First-principles data

WV2SnS8 (P2/m) by rVV10 (remark: without LO-TO splitting) → highest-frequency Γ mode without LO–TO splitting 352 cm-1
O1-nickel dioxide (P$\bar{3}$m1), -3% uniaxial deformation along [0001] by optB86b-vdW (remark: doubtful: it relaxed to a cell whose proportions differ from the given one's by over 8%) → effective mass of electrons 0.71 m_0
rhombohedral CuNiO$_{6}$ (R$\bar{3}$) by r²SCAN → DOS within ~0.2 eV of E$_{F}$ 0.792 states/eV per atom
orthorhombic iron disilicide (Cmce), (100) biaxial strain, ε = -3% by AM05 → calculated minimum direct band gap 0.696 eV [experimental value: unstrained FeSi2 (β, Cmce): smallest direct gap = 0.84 eV (298 K, optical measurements)]
rhombohedral Al$_{4}$CCl$_{6}$O (R3m) by r²SCAN+rVV10 → volume per atom 25.7 A^3/atom
V2MoTiN4 (P-6m2) by r²SCAN+rVV10 → DOS within ~0.2 eV of E$_{F}$ 0.556 states/eV per atom
tetragonal Cu$_{2}$MgSe$_{4}$Si (I$\bar{4}$2m) by PET-OMAD-S (machine-learned potential) → lowest Γ-point phonon frequency excluding acoustic modes (imaginary reported as negative) 59.30 cm-1
orthorhombic HfNbS$_{8}$Zr$_{2}$ (C222) by PBEsol → density 4.605 g/cm^3, average nearest-neighbor distance ⟨d$_{NN}$⟩ 2.473 Å, lattice parameter a 7.055 Å, unit-cell edge length b 10.30 Å, cell length c 7.050 Å, average distance from the Nb site to its 6 nearest neighbors 2.459 Å
tetragonal Cl$_{5}$Cs$_{3}$Mn (I4/mcm) by HISS → volume per atom 35.8 A^3/atom
monoclinic C$_{8}$H$_{5}$NiS$_{5}$ (P2$_{1}$) by rVV10 → lowest Γ-point phonon frequency excluding acoustic modes (imaginary reported as negative) 22.36 cm-1
orthorhombic GaGeZn$_{2}$ (Pmma) by MACE-MPA-0 (machine-learned potential) (remark: doubtful: it relaxed to a cell whose proportions differ from the given one's by over 8%) → volume per atom 17.7 A^3/atom
rhombohedral B$_{2}$CrGaO$_{6}$ (R$\bar{3}$), +2.25% uniaxial deformation along [0001] by WC → volume per atom 8.8 A^3/atom